Simulation summary

- RbBr·H2O [Pmma]: r2SCAN with spin–orbit coupling spin-splitting energy ΔE (VB) 0.00 meV, VB spin-splitting coefficient α 0.00 eV Å, spin-splitting energy ΔE (CB) 0.00 meV, conduction-band spin-splitting constant α 0.00 eV Å
- CaB5O8(OH)·H2O [P21/c]: r2SCAN with spin–orbit coupling spin-splitting energy ΔE (VB) 0.00 meV, VB spin-splitting coefficient α 0.00 eV Å, spin-splitting energy ΔE (CB) 0.00 meV, conduction-band spin-splitting constant α 0.00 eV Å
- KIn3Cl6 [P21/c]: r2SCAN with spin–orbit coupling spin-splitting energy ΔE (VB) 0.00 meV, VB spin-splitting coefficient α 0.00 eV Å, spin-splitting energy ΔE (CB) 0.00 meV, conduction-band spin-splitting constant α 0.00 eV Å
- LiAlF4 [C2/c]: r2SCAN with spin–orbit coupling spin-splitting energy ΔE (VB) 0.00 meV, VB spin-splitting coefficient α 0.00 eV Å, spin-splitting energy ΔE (CB) 0.00 meV, conduction-band spin-splitting constant α 0.00 eV Å
- ZnTe [Pmmn]: r2SCAN with spin–orbit coupling spin-splitting energy ΔE (VB) 0.00 meV, VB spin-splitting coefficient α 0.00 eV Å, spin-splitting energy ΔE (CB) 0.00 meV, conduction-band spin-splitting constant α 0.00 eV Å
- C12H9NO4 [P-1]: r2SCAN with spin–orbit coupling spin-splitting energy ΔE (VB) 0.00 meV, VB spin-splitting coefficient α 0.00 eV Å, spin-splitting energy ΔE (CB) 0.00 meV, conduction-band spin-splitting constant α 0.00 eV Å
- FrGeAt3 [R3m]: r2SCAN with spin–orbit coupling spin-splitting energy ΔE (VB) 21 meV, VB spin-splitting coefficient α 0.59 eV Å, spin-splitting energy ΔE (CB) 64 meV
- Rb2SrV4O12 [P4/nbm]: r2SCAN with spin–orbit coupling spin-splitting energy ΔE (VB) 0.00 meV, VB spin-splitting coefficient α 0.00 eV Å, spin-splitting energy ΔE (CB) 0.00 meV, conduction-band spin-splitting constant α 0.00 eV Å